Crystal; System; Theory; Remark; per-molecule reaction energy ΔE_r (from the uncoated surface and gaseous reactant, ΔE_r < 0 favorable) [eV]; φ (uncoated substrate) [eV]
bare Ni(111); ordered monolayer of the phosphonic acid C11H25O3P (R-PO(OH)2 → RPO3H* + ½ H2, R = undecyl), 3.21 molecules per nm², 1 per cell; r2SCAN+rVV10 on rev-vdW-DF2 geometries; not checked against measurements; -2.66; 5.02